{"formula": "otherwise clean Si(001)-2×1", "case": "reaction SnH2* → SnH* + H* (decomposition of an adsorbed fragment; the group's H moves to a surface Si atom that is two bonds from its site) bridging the two atoms of one dimer (Si and Si), 2.36 nm² cell", "xc": "r2SCAN+rVV10", "remark": "this method missed its lab check on barriers; the path was followed in a higher electronic state", "activation barrier [eV]": 0.52, "activation energy of the reverse reaction [eV]": 1.21}